First-principles data

At the GGA-PBEsol level, Bi substituting for Si in Al2SiO5 (space group Pnnm) (1 in 4) (remark: doubtful) shows a net magnetic moment of the simulation cell (spin only) of 0.500 Bohr magnetons and a maximum local spin moment of 0.104 Bohr magnetons. At the TASK level, a neutral Al-on-Cu antisite defect (Al$_{Cu}$) in TiCuAl$_{4}$ (space group #139) (24-atom simulation cell) shows a density of electronic states g(E) within roughly 0.4 eV on either side of the Fermi level of 0.600 states/eV per atom. According to optB86b-vdW, the TaZn$_{3}$(0001) surface (space group #194) (11.1 Å thin film) has a theoretical bandgap of 0.00 eV. At the HSE03+SOC level, the BaScAu(101) surface (space group #129) (12.1 Å thin film) shows a work function φ of 3.02 eV.